Crystal	Symmetry	System	Functional	Minimum direct G0W0 band gap with spin-orbit coupling (HSE06 starting point) [eV]	G0W0+SOC offset of the lowest direct gap above the band gap (HSE06 starting point) [eV]
Ca₄Bi₂O₉	P3̄c1	start: HSE06	G₀W₀@HSE06 (with r2SCAN's spin-orbit coupling added)	4.20	0.07